Calculated properties

tetragonal Zr2TiAu [P4/mmm, No. 123], -0.8% (100) biaxial strain by PBEsol+DMFT => calculated bandgap energy 0.00 eV
rhombohedral GeSi8C [R3m, No. 160], +1.5% (10-10) biaxial strain by r²SCAN => calculated bandgap energy 0.00 eV
rhombohedral Ce2TeH4 [R-3m, No. 166] by GGA-PBEsol => calculated bandgap energy 0.00 eV
trigonal ordered Mg0.25Zn0.75Se [P3m1, No. 156] by revM11 => calculated bandgap energy 7.09 eV
orthorhombic ordered Sc2Sn0.5Si0.5O2 [Cmmm, No. 65] by optPBE-vdW => calculated bandgap energy 0.00 eV
cubic Ca2AuAs [Fm-3m, No. 225] by mTASK => calculated bandgap energy 1.07 eV
RbLiCdSeS [C2221] by r²SCAN => calculated bandgap energy 2.29 eV
tetragonal Ag2HgSnTe4 [I-42m, No. 121] by N12 => calculated bandgap energy 0.00 eV